DFT results

Hf–O bond cleavage by HF in the hafnium silicate cluster model HfF3-OSi(OH)3 in aqueous solution (3 additional explicit H₂O, etchant at 1 mol L⁻¹, path starting with binding of the new group at the metal center) was studied in ωB97M-V/SMD//B3LYP-D4 (remark: this method missed its lab check; includes the metal's uptake of water; the metal may hold too few waters; forms with a further bridge, which can be much lower, were left out), where its Gibbs free energy change from the separated reactants to the product complex at 25 °C equals -100.3 kJ/mol.
the combined attack of HF and H3O⁺ on a ZrF3-OZr(OH)3 cluster representing ZrO2 with Zr–O bond rupture in aqueous medium (via initial addition of the incoming ligand to the metal, 1 M etchant as a preformed complex, 3 added explicit waters) was studied in ωB97M-V/C-PCM//B3LYP-D4 (remark: this method missed its lab check; includes the metal's uptake of water; the metal may hold too few waters; forms with a further bridge, which can be much lower, were left out), where its Gibbs free energy change from the separated reactants to the product complex at 25 °C equals -217.2 kJ/mol.
Within ωB97M-V/SMD//B3LYP-D4, the aqueous cleavage of the Si-Si bond of Si(SiH3)2(OH)-SiH3 (a cluster model of silicon) by HF (4 further explicit waters, etchant at 1 mol/L, associative path) (remark: this method missed its lab check) is found to have a Gibbs free energy change from the separated reactants to the product complex at 25 °C of -82.7 kJ/mol.
OH⁻-induced splitting of GeCl(OH)2-OGeH3 (GeO2 model cluster) at its Ge–O bond under aqueous conditions (3 additional explicit water molecules, 1 M etchant, associative mechanism) was studied in ωB97M-V/SMD//B3LYP-D4 (remark: this method missed its lab check), where its Gibbs free energy change from the separated reactants to the product complex at 25 °C equals -41.4 kJ/mol.
Within LC-ωPBE-D3(BJ)/SMD//B3LYP-D4, the aqueous cleavage of the Ge-Si bond of Ge(SiH3)(OH)2-SiH3 (a cluster model of SiGe) by HF2⁻ (3 further explicit waters, etchant at 1 mol/L, associative path) (remark: this method missed its lab check) is found to have a Gibbs free energy change from the separated reactants to the product complex at 25 °C of -12.2 kJ/mol.
OH⁻-induced rupture of the Si–H bond of Si(OH)F2-H in aqueous media (3 additional explicit water molecules, 1 M etchant, associative mechanism) was studied in r2SCAN-D4/SMD//B3LYP-D4 (remark: this method missed its lab check), where its Gibbs free energy change from the separated reactants to the product complex at 25 °C equals -140.0 kJ/mol.
the aqueous cleavage of the Si-N bond of Si(SiH3)(NH2)2-NHSiH3 (a cluster model of silicon-rich nitride) by H3PO4 (3 additional explicit water molecules, 1 M etchant, associative mechanism) was studied in r2SCAN-D4/SMD//B3LYP-D4 (remark: this method missed its lab check), where its Gibbs free energy change from the separated reactants to the product complex at 25 °C equals -43.0 kJ/mol.
Within DLPNO-CCSD(T)/CBS//B3LYP-D4 plus ωB97M-V/SMD solvation, the aqueous cleavage of the Si-P bond of SiH2(OH)-PH2 (a cluster model of phosphorus-doped silicon) by OH⁻ (3 additional explicit water molecules, 1 M etchant, associative mechanism) (remark: this method missed its lab check) is found to have a Gibbs free energy change from the separated reactants to the product complex at 25 °C of -77.3 kJ/mol.
HCl attack on a Ge(OH)2F-OGe(OH)3 cluster representing GeO2 with Ge–O bond rupture in aqueous medium (3 extra explicit H2O, [preassociated etchant] = 1 M, associative mechanism) was studied in PBE0-D3(BJ)/SMD//B3LYP-D4 (remark: this method missed its lab check), where its Gibbs free energy change from the separated reactants to the product complex at 25 °C equals 6.1 kJ/mol.
Within ωB97M-V/SMD//B3LYP-D4, H3PO4 attack on an YCl2(H2O)-OY(OH)2(H2O) cluster representing Y2O3 with Y–O bond rupture in aqueous medium (3 additional explicit H₂O, etchant at 1 mol L⁻¹, path starting with binding of the new group at the metal center) (remark: this method missed its lab check; includes the metal's uptake of water; the metal may hold too few waters; forms with a further bridge, which can be much lower, were left out) is found to have a Gibbs free energy change from the separated reactants to the product complex at 25 °C of -145.5 kJ/mol.
Y–O bond cleavage by HF in the yttrium silicate cluster model Y(OH)2(H2O)-OSi(OH)3 in aqueous solution (3 additional explicit H₂O, etchant at 1 mol L⁻¹, path starting with binding of the new group at the metal center) was studied in ωB97M-V/C-PCM//B3LYP-D4 (remark: this method missed its lab check; includes the metal's uptake of water; the metal may hold too few waters; forms with a further bridge, which can be much lower, were left out), where its Gibbs free energy change from the separated reactants to the product complex at 25 °C equals -119.6 kJ/mol.
the aqueous cleavage of the Si-O bond of Si(OH)2-O in the ring Si(OH)2O(SiH2O)2 (a cluster model of strained SiO2) by H3PO4 (3 further explicit waters, etchant at 1 mol/L, associative path) was studied in r2SCAN-D4/SMD//B3LYP-D4 (remark: this method missed its lab check), where its Gibbs free energy change from the separated reactants to the product complex at 25 °C equals 0.9 kJ/mol.
Within ωB97M-V/C-PCM//B3LYP-D4, water-induced Si–N bond scission in aqueous Si(NH2)3-NHBH2 (a molecular model of SiBN) (associative mechanism, in pure water, 3 extra water molecules treated explicitly) (remark: this method missed its lab check) is found to have a Gibbs free energy change from the separated reactants to the product complex at 25 °C of -49.6 kJ/mol.
Within ωB97M-V/SMD//B3LYP-D4, HF2⁻-induced splitting of Sc(OH)F(H2O)-OSc(OH)2(H2O) (Sc2O3 model cluster) at its Sc–O bond under aqueous conditions (3 additional explicit H₂O, etchant at 1 mol L⁻¹, path starting with binding of the new group at the metal center) (remark: this method missed its lab check; includes the metal's uptake of water; the metal may hold too few waters; forms with a further bridge, which can be much lower, were left out) is found to have a Gibbs free energy change from the separated reactants to the product complex at 25 °C of -108.8 kJ/mol.
Within ωB97M-V/C-PCM//B3LYP-D4, H3PO4 attack on a GaCl2(H2O)-PH2 cluster representing GaP with Ga–P bond rupture in aqueous medium (3 additional explicit H₂O, etchant at 1 mol L⁻¹, path starting with binding of the new group at the metal center) (remark: this method missed its lab check; includes the metal's uptake of water; the metal may hold too few waters) is found to have a Gibbs free energy change from the separated reactants to the product complex at 25 °C of -15.4 kJ/mol.
aqueous-phase rupture of the W–O linkage in WO2(OH)-OWO2OH, a cluster mimicking WO3, by HF2⁻ in the presence of NH4⁺ (via initial addition of the incoming ligand to the metal, 1 M etchant as a preformed complex, 3 added explicit waters) was studied in r2SCAN-D4/SMD//B3LYP-D4 (remark: this method missed its lab check; includes the metal's uptake of water; the metal may hold too few waters; forms with a further bridge, which can be much lower, were left out), where its Gibbs free energy change from the separated reactants to the product complex at 25 °C equals -42.2 kJ/mol.
Si(SiH3)2(OH)-SiH3 + HO2⁻ (aqueous Si–Si cleavage, O–O bond retained, Si cluster model) (3 additional explicit water molecules, 1 M etchant, associative mechanism) was studied in ωB97M-V/C-PCM//B3LYP-D4 (remark: this method missed its lab check), where its Gibbs free energy change from the separated reactants to the product complex at 25 °C equals -91.2 kJ/mol.
the aqueous cleavage of the Sn-O bond of Sn(OH)3-OIn(OH)2(H2O) (a cluster model of an oxide of In, Ga, Zn or Sn, such as IGZO or ITO) by HF2⁻ (3 additional explicit H₂O, etchant at 1 mol L⁻¹, path starting with binding of the new group at the metal center) was studied in PBE0-D3(BJ)/SMD//B3LYP-D4 (remark: this method missed its lab check; includes the metal's uptake of water; the metal may hold too few waters; forms with a further bridge, which can be much lower, were left out), where its Gibbs free energy change from the separated reactants to the product complex at 25 °C equals -91.5 kJ/mol.
the HF2⁻-induced Si-Si cleavage of Si(OSiH3)2(SiH3)-SiH3 in water (a cluster model of the Si side of the Si/native oxide interface) (3 additional explicit water molecules, 1 M etchant, associative mechanism) was studied in PBE0-D3(BJ)/SMD//B3LYP-D4 (remark: this method missed its lab check), where its Gibbs free energy change from the separated reactants to the product complex at 25 °C equals -85.5 kJ/mol.
Within PBE0-D3(BJ)/SMD//B3LYP-D4, the aqueous cleavage of the Si-O bond of Si(OSi(OH)3)2F-OSi(OH)3 (a cluster model of SiO2) by HF (3 additional explicit water molecules, 1 M etchant, associative mechanism) (remark: this method missed its lab check) is found to have a Gibbs free energy change from the separated reactants to the product complex at 25 °C of 8.4 kJ/mol.
Within r2SCAN-D4/SMD//B3LYP-D4, the aqueous cleavage of the Ge-O bond of Ge(OH)2F-OSiH3 (a cluster model of SiGe's oxide) by H2O2 (keeping its O-O bond) (3 additional explicit water molecules, 1 M etchant, associative mechanism) (remark: this method missed its lab check) is found to have a Gibbs free energy change from the separated reactants to the product complex at 25 °C of 21.1 kJ/mol.
the reaction SiF3-OSi(CH3)3 + OH⁻ (aqueous Si–O cleavage, cluster model for silylated oxides or low-k films) (3 additional explicit water molecules, 1 M etchant, associative mechanism) was studied in LC-ωPBE-D3(BJ)/SMD//B3LYP-D4 (remark: this method missed its lab check), where its Gibbs free energy change from the separated reactants to the product complex at 25 °C equals -50.8 kJ/mol.
Within LC-ωPBE-D3(BJ)/SMD//B3LYP-D4, rupture of the Si–Ge bond of Si(GeH3)(OH)2-GeH3 (a molecular model of SiGe) in water on attack by HO2⁻ (whose O–O linkage stays intact) (3 additional explicit water molecules, 1 M etchant, associative mechanism) (remark: this method missed its lab check) is found to have a Gibbs free energy change from the separated reactants to the product complex at 25 °C of -78.5 kJ/mol.
the aqueous cleavage of the Si-N bond of Si(NHSiH3)2(NH2)-NHSiH3 (a cluster model of silicon nitride) by water (helped by H3PO4) (3 further explicit waters, etchant at 1 mol/L, associative path) was studied in ωB97M-V/SMD//B3LYP-D4 (remark: this method missed its lab check), where its Gibbs free energy change from the separated reactants to the product complex at 25 °C equals -32.9 kJ/mol.
Within ωB97M-V/SMD//B3LYP-D4, Si-N bond breaking by H2O (aqueous, Si3N4 cluster model Si(OH)3-NHSi(OH)3) (associative mechanism, in pure water, 3 extra water molecules treated explicitly) (remark: this method missed its lab check) is found to have a Gibbs free energy change from the separated reactants to the product complex at 25 °C of -26.7 kJ/mol.
the aqueous cleavage of the Si-N bond of Si(NHSiH3)2(NH2)-NHSiH3 (a cluster model of silicon nitride) by acid hydrolysis with H3O⁺ (3 further explicit waters, etchant at 1 mol/L, associative path) was studied in PBE0-D3(BJ)/SMD//B3LYP-D4 (remark: this method missed its lab check), where its Gibbs free energy change from the separated reactants to the product complex at 25 °C equals -55.1 kJ/mol.
the aqueous cleavage of the Si-O bond of Si(OSiH3)2(OH)-OH (a cluster model of SiO2) by HF (3 further explicit waters, etchant at 1 mol/L, associative path) was studied in PBE0-D3(BJ)/SMD//B3LYP-D4 (remark: this method missed its lab check), where its Gibbs free energy change from the separated reactants to the product complex at 25 °C equals 3.0 kJ/mol.
the aqueous cleavage of the Si-O bond of Si(OH)3-OB(OH)2 (a cluster model of borosilicate glass) by HF2⁻ (3 further explicit waters, etchant at 1 mol/L, associative path) was studied in ωB97M-V/SMD//B3LYP-D4 (remark: this method missed its lab check), where its Gibbs free energy change from the separated reactants to the product complex at 25 °C equals -11.7 kJ/mol.
Within ωB97M-V/C-PCM//B3LYP-D4, the aqueous cleavage of the Si-Sn bond of SiH2(OH)-SnH3 (a cluster model of SiGeSn) by HF (3 further explicit waters, etchant at 1 mol/L, associative path) (remark: this method missed its lab check) is found to have a Gibbs free energy change from the separated reactants to the product complex at 25 °C of -76.3 kJ/mol.
Within PBE0-D3(BJ)/SMD//B3LYP-D4, bond-breaking attack by aqueous F⁻ on the Si–O bond of the Sn-silicate model cluster Si(OH)3–OSn(OH)3 (3 additional explicit water molecules, 1 M etchant, associative mechanism) (remark: this method missed its lab check; includes the metal's uptake of water; the metal may hold too few waters; forms with a further bridge, which can be much lower, were left out) is found to have a Gibbs free energy change from the separated reactants to the product complex at 25 °C of -35.8 kJ/mol.
the Si(NH2)2(OH)-NHSiH3 + H3O⁺ acid hydrolysis reaction in water (Si–N cleavage, silicon nitride cluster model) (no further explicit waters, etchant at 1 mol/L, associative path) was studied in PBE0-D3(BJ)/SMD//B3LYP-D4 (remark: this method missed its lab check; with so few waters the separated reactants lie too high, so the etchant seems too reactive), where its Gibbs free energy change from the separated reactants to the product complex at 25 °C equals -120.0 kJ/mol.
Si-Si bond cleavage in SiH2(OH)-SiH(SiH3)2 (a cluster model of silicon) by HF in aqueous solution (3 additional explicit water molecules, 1 M etchant, associative mechanism) was studied in ωB97M-V/SMD//B3LYP-D4 (remark: this method missed its lab check), where its Gibbs free energy change from the separated reactants to the product complex at 25 °C equals -90.9 kJ/mol.